[PBE0-D3(BJ)] gaseous Ge(SiCl3)Cl3: magnitude of the dipole moment = 1.57 D, E(HOMO) = -8.82 eV, computed ΔE_HOMO-LUMO = 6.76 eV, E_ZPVE = 28.1 kJ mol⁻¹, S°_298 = 468 J/(mol K), harmonic vibrational frequency of the most intense IR band = 617 1/cm
[ωB97M-V without VV10//ωB97X-D3(BJ)] gaseous InH(NEt2), name: (diethylamido)hydridoindium: magnitude of the dipole moment = 0.83 D
[scalar-relativistic r²SCAN] an isolated pair of neutral Al and Mn atoms, lowest electronic state found, positive if the Mn end is positive: electric dipole moment μ(r = 1.6 Å) = 0.54 D, electric dipole moment μ(r = 1.8 Å) = 0.88 D, electric dipole moment μ(r = 2 Å) = 1.19 D, electric dipole moment μ(r = 2.2 Å) = 1.50 D
[ωB97M-V without VV10//ωB97X-D3(BJ)] gaseous Sn(acac)2, name: bis(acetylacetonato)tin: magnitude of the dipole moment = 3.80 D
[scalar-relativistic r²SCAN] isolated neutral V–As atom pair, lowest state identified, negative values mean the arsenic end is negative: electric dipole moment μ(r = 1.2 Å) = 0.90 D, electric dipole moment μ(r = 1.3 Å) = -0.02 D, electric dipole moment μ(r = 1.4 Å) = -0.82 D, electric dipole moment μ(r = 1.5 Å) = -1.48 D, electric dipole moment μ(r = 1.6 Å) = -2.33 D, electric dipole moment μ(r = 1.8 Å) = -3.25 D
[ωB97M-V without VV10//ωB97X-D3(BJ)] gaseous GeMe3(OCH2CF3), name: trimethyl(2,2,2-trifluoroethoxy)germane: magnitude of the dipole moment = 2.79 D
[ωB97M-V without VV10//ωB97X-D3(BJ)] gaseous Pt(acac)2, name: bis(acetylacetonato)platinum: magnitude of the dipole moment = 0.00 D
[ωB97X-D3(BJ)] gaseous Pt(C2H5)(CH3)2I: permanent electric dipole moment (μ) = 4.68 D
[PBE0-D3(BJ)] gaseous WF3(OH)3: magnitude of the dipole moment = 2.20 D, E(HOMO) = -10.25 eV, computed ΔE_HOMO-LUMO = 7.13 eV, E_ZPVE = 127.7 kJ mol⁻¹, S°_298 = 390 J/(mol K), harmonic vibrational frequency of the most intense IR band = 644 1/cm
[scalar-relativistic r²SCAN] isolated neutral B–Kr atom pair, lowest state identified, negative values mean the krypton end is negative: electric dipole moment μ(r = 0.9 Å) = 3.84 D, electric dipole moment μ(r = 1 Å) = 4.38 D, electric dipole moment μ(r = 1.1 Å) = 4.85 D, electric dipole moment μ(r = 1.2 Å) = 5.22 D, electric dipole moment μ(r = 1.3 Å) = 5.47 D, electric dipole moment μ(r = 1.4 Å) = 5.57 D
[scalar-relativistic r²SCAN] isolated neutral I–Hg atom pair, lowest state identified, negative values mean the mercury end is negative: electric dipole moment μ(r = 1.5 Å) = -0.79 D, electric dipole moment μ(r = 1.6 Å) = -0.60 D, electric dipole moment μ(r = 1.8 Å) = -0.27 D, electric dipole moment μ(r = 2 Å) = 0.13 D, electric dipole moment μ(r = 2.2 Å) = 0.63 D, electric dipole moment μ(r = 2.4 Å) = 1.21 D
[ωB97M-V without VV10//ωB97X-D3(BJ)] gaseous SnH2(OH), name: dihydrido(hydroxo)tin: magnitude of the dipole moment = 1.77 D
[ωB97X-D3(BJ)] gaseous IrH2(acac)(cod), acac: acetylacetonate, cod: 1,5-cyclooctadiene: permanent electric dipole moment (μ) = 2.18 D
[scalar-relativistic r²SCAN] isolated neutral He–Ar atom pair, lowest state identified, negative values mean the argon end is negative: electric dipole moment μ(r = 0.6 Å) = 1.49 D, electric dipole moment μ(r = 0.7 Å) = 1.14 D, electric dipole moment μ(r = 0.8 Å) = 0.65 D, electric dipole moment μ(r = 0.9 Å) = -1.49 D, electric dipole moment μ(r = 1 Å) = -1.69 D, electric dipole moment μ(r = 1.1 Å) = -1.27 D
[scalar-relativistic r²SCAN] isolated neutral In–Re atom pair, lowest state identified, negative values mean the rhenium end is negative: electric dipole moment μ(r = 1.5 Å) = 1.64 D, electric dipole moment μ(r = 1.6 Å) = 0.13 D, electric dipole moment μ(r = 1.8 Å) = 0.66 D, electric dipole moment μ(r = 2 Å) = 0.68 D, electric dipole moment μ(r = 2.2 Å) = 0.59 D, electric dipole moment μ(r = 2.4 Å) = 0.59 D
[scalar-relativistic r²SCAN] isolated neutral Sr–Bi atom pair, lowest state identified, negative values mean the bismuth end is negative: electric dipole moment μ(r = 0.8 Å) = -4.22 D, electric dipole moment μ(r = 0.9 Å) = -4.18 D, electric dipole moment μ(r = 1 Å) = -4.52 D, electric dipole moment μ(r = 1.1 Å) = -4.98 D, electric dipole moment μ(r = 1.2 Å) = -5.35 D, electric dipole moment μ(r = 1.3 Å) = -5.54 D